r²SCAN predicts that spinel Ga₂ZnO₄(100) surface has a depth of the valence band maximum below the vacuum level in semilocal DFT of 6.82 eV and an E_vac − E_CBM (semilocal DFT) of 3.58 eV.